First-principles data

Calculations on the (100) surface of Sr3Al2SnGe in Imm2 (4.3 Å film) with r²SCAN yield a surface energy γ of 0.79 J/m². Calculations on a neutral Y-on-Sb antisite in Pb₂YSbO₆ in #12 (40-atom supercell, referenced to the pure elements) with HSE (remark: doubtful: it includes the strain energy of another functional's geometry) yield a formation energy of -1.14 eV. Calculations on a substitutional Ir impurity at the Sr site in cubic TiSrO₃ (1 in every 8 substituted) with BLYP (remark: doubtful: the cell's symmetry or starting geometry may have kept it from a lower structure) yield a net spin magnetization integrated over the cell of 3 μ_B and a maximum local spin moment of 2.312 μ_B. With GGA-PBEsol, we obtain for a substitutional Hg impurity at the Al site (5-fold site) in Al₆Pt₄Ca in #187 (1 in every 18 substituted) a near-Fermi-level density of states (DOS, window half-width ≈ 0.4 eV) of 0.362 states/eV per atom.